Calculated properties

Crystal	Symmetry	Method	Result
cubic O$_3$PbV	Pm$\bar{3}$m	DFT-HSE06	calculated VBM–CBM gap 0.00 eV
orthorhombic NbO$_8$V$_3$	Cmmm	DFT-PBEsol	unit-cell parameter a 6.492 Å; lattice parameter b 6.525 Å; unit-cell parameter c 5.769 Å; mass per unit volume 5.079 g/cm^3; avg. NN distance r$_{NN}$ 1.932 Å; distance from vanadium to the closest atom in its first coordination shell 1.899 Å